{"compound": "clean (111) surface of iridium", "system": "surface Ir atom (bonded to 9 Ir, and to Cl of the adsorbate; level with the adsorbate-free surface's top heavy atom; one of 4 alike) beside reacted BCl3 (split into BCl2 (on Ir) and Cl (on Ir)), coverage 0.98 × 10¹⁴ cm⁻²", "method": "PBEsol ΔSCF on r2SCAN+rVV10 geometries", "remark": "its lab check passed, but had no case like this; other products may be lower", "Ir 4f7/2 binding energy (referenced to the Fermi level, calibrated to one measured line) [eV]": 60.49, "E_B(Ir 4f7/2) − E_B(substrate Ir 4f7/2) [eV]": -0.32}